First-principles data

Task: estimate the DD-RSH-CAM result for substitutional sodium on the aluminum site (Na_Al) in w-AlN (remark: this charge state isn't settled).
Answer: r_min(Na–N), charge state q = +1 2.20 Å, Na off-site displacement, q = +1 0.13 Å, r_min(Na–N), charge state q = -1 2.16 Å, Na off-site displacement, q = -1 0.03 Å, r_min(Na–N), charge state q = -2 2.17 Å and Na off-site displacement, q = -2 0.00 Å

Q: What does r²SCAN+rVV10 give for wurtzite Al0.67Sc0.33N doped with 4.17% Y on the cation sites (stress-free, one quasi-random Al30Sc16Y2N48 cell)?
A: The effective coordination number of Al is 4.0, the d_mean(Al), bond length is 1.911 Å, the effective coordination number of Sc is 4.0, the d_mean(Sc), bond length is 2.080 Å, the effective coordination number of Y is 4.2 and the d_mean(Y), bond length is 2.218 Å.

Q: What does HSE06-D3(BJ)//r²SCAN+rVV10 give for tetrakis(dimethylamido)hafnium adsorbed on a full inhibitor layer of 1,3-dimethylimidazol-2-ylidene (bound by IMe + H* → C5H9N2*; 0.8 per nm²) on amorphous HfO2 with 6.7 OH per 100 Å² of surface (1.19 nm² cell) (remark: not checked against measurements; crowded by its periodic images; one patch of a glass that a learned potential made)?
A: The molecular ΔE_ads (negative for binding) is -2.13 eV.

Q: What does DFT (PBEsol) give for cubic rocksalt (B1) AlN with 8.33% indium substitution on the cation sublattice (stress-free, one quasi-random Al44In4N48 cell) (remark: not checked against measurements)?
A: The lattice parameter a is 4.110 Å.